DFT results

carbon interstitial (C_i) in the vicinity of the SiO$_2$–4H-SiC(1$\bar{1}$00) interface, depth 0.6 Å in a-SiO$_2$ from interface 2, q = +2: 1 C and 1 O neighbours, q = -2: 1 C and 2 Si neighbours
functional: TASK
remark: one site in one model; the same calculation in HSE06 missed its lab check
Fermi level above the 4H-SiC VBM at which charge states +2 and +1 have equal formation energy: 0.19 eV
Fermi level above the 4H-SiC VBM at which charge states +1 and 0 have equal formation energy: 1.45 eV
Fermi level above the 4H-SiC VBM at which charge states 0 and -1 have equal formation energy: 2.61 eV